rock-salt SSn, (001) biaxial strain, ε∥ = +2%, ε⊥ = 0; DFT-PBEsol; strain-induced change in total energy: 8.553 meV atom⁻¹; mean in-plane stress σ∥ (positive = tensile): 3.007 GPa